* NaS₄SiY (#4): r2SCAN rms vibrational amplitude of Si in the a direction at 298 K 0.091 angstrom, u_rms(Si) along b at 298 K 0.104 angstrom, rms thermal displacement of Si atoms parallel to c at 298 K 0.109 angstrom, rms vibrational amplitude of S in the a direction at 298 K 0.105 angstrom, u_rms(S) along b at 298 K 0.126 angstrom, rms thermal displacement of S atoms parallel to c at 298 K 0.116 angstrom
* Mg2Cd3TeS4 (I-4m2): r2SCAN+rVV10 rms thermal displacement of Mg atoms parallel to c at 298 K 0.126 angstrom, rms displacement of Mg perpendicular to c at 298 K 0.116 angstrom, rms thermal displacement of Cd atoms parallel to c at 298 K 0.139 angstrom, rms displacement of Cd perpendicular to c at 298 K 0.137 angstrom, rms thermal displacement of Te atoms parallel to c at 298 K 0.123 angstrom, rms displacement of Te perpendicular to c at 298 K 0.135 angstrom
* NbFe6Ge6 (P6/mmm): r2SCAN rms thermal displacement of Nb atoms parallel to c at 298 K 0.064 angstrom, rms displacement of Nb perpendicular to c at 298 K 0.069 angstrom, rms thermal displacement of Fe atoms parallel to c at 298 K 0.064 angstrom, rms displacement of Fe perpendicular to c at 298 K 0.064 angstrom, rms thermal displacement of Ge atoms parallel to c at 298 K 0.063 angstrom, rms displacement of Ge perpendicular to c at 298 K 0.076 angstrom
* CdZn4Se5 (R3m): r2SCAN rms thermal displacement of Cd atoms parallel to c at 298 K 0.131 angstrom, rms displacement of Cd perpendicular to c at 298 K 0.143 angstrom, rms thermal displacement of Zn atoms parallel to c at 298 K 0.116 angstrom, rms displacement of Zn perpendicular to c at 298 K 0.117 angstrom, rms thermal displacement of Se atoms parallel to c at 298 K 0.102 angstrom, rms displacement of Se perpendicular to c at 298 K 0.105 angstrom
* ScSnTaO6 (P42nm): r2SCAN rms thermal displacement of O atoms parallel to c at 298 K 0.067 angstrom, rms displacement of O perpendicular to c at 298 K 0.077 angstrom
* SrIn2As2 (P63/mmc): r2SCAN+rVV10 rms thermal displacement of Sr atoms parallel to c at 298 K 0.109 angstrom, rms displacement of Sr perpendicular to c at 298 K 0.097 angstrom, rms thermal displacement of In atoms parallel to c at 298 K 0.100 angstrom, rms displacement of In perpendicular to c at 298 K 0.105 angstrom, rms thermal displacement of As atoms parallel to c at 298 K 0.104 angstrom, rms displacement of As perpendicular to c at 298 K 0.091 angstrom
* Ca₂O₃Zn (#36): r2SCAN rms vibrational amplitude of O in the a direction at 298 K 0.094 angstrom, u_rms(O) along b at 298 K 0.095 angstrom, rms thermal displacement of O atoms parallel to c at 298 K 0.087 angstrom
* BPd₂ (#58): r2SCAN rms vibrational amplitude of Pd in the a direction at 298 K 0.081 angstrom, u_rms(Pd) along b at 298 K 0.086 angstrom, rms thermal displacement of Pd atoms parallel to c at 298 K 0.074 angstrom, rms vibrational amplitude of B in the a direction at 298 K 0.092 angstrom, u_rms(B) along b at 298 K 0.086 angstrom, rms thermal displacement of B atoms parallel to c at 298 K 0.076 angstrom
* MnOSe₆Y₄ (#186): r2SCAN rms thermal displacement of Y atoms parallel to c at 298 K 0.095 angstrom, rms displacement of Y perpendicular to c at 298 K 0.135 angstrom, rms thermal displacement of Mn atoms parallel to c at 298 K 0.108 angstrom, rms displacement of Mn perpendicular to c at 298 K 0.112 angstrom, rms thermal displacement of O atoms parallel to c at 298 K 0.085 angstrom, rms displacement of O perpendicular to c at 298 K 0.087 angstrom
* Zn(BF₄)₂ (zinc tetrafluoroborate) (#15): r2SCAN+rVV10 rms vibrational amplitude of Zn in the a direction at 298 K 0.167 angstrom, u_rms(Zn) along b at 298 K 0.171 angstrom, rms thermal displacement of Zn atoms parallel to c at 298 K 0.116 angstrom, rms vibrational amplitude of B in the a direction at 298 K 0.142 angstrom, u_rms(B) along b at 298 K 0.169 angstrom, rms thermal displacement of B atoms parallel to c at 298 K 0.128 angstrom
* ZrTiMoO6 (Pc): r2SCAN+U rms vibrational amplitude of Zr in the a direction at 298 K 0.072 angstrom, u_rms(Zr) along b at 298 K 0.072 angstrom, rms thermal displacement of Zr atoms parallel to c at 298 K 0.063 angstrom, rms vibrational amplitude of Ti in the a direction at 298 K 0.070 angstrom, u_rms(Ti) along b at 298 K 0.070 angstrom, rms thermal displacement of Ti atoms parallel to c at 298 K 0.064 angstrom
* Ga₂Mg₂Se₅ (#164): r2SCAN+rVV10 rms thermal displacement of Mg atoms parallel to c at 298 K 0.120 angstrom, rms displacement of Mg perpendicular to c at 298 K 0.117 angstrom, rms thermal displacement of Ga atoms parallel to c at 298 K 0.108 angstrom, rms displacement of Ga perpendicular to c at 298 K 0.104 angstrom, rms thermal displacement of Se atoms parallel to c at 298 K 0.103 angstrom, rms displacement of Se perpendicular to c at 298 K 0.104 angstrom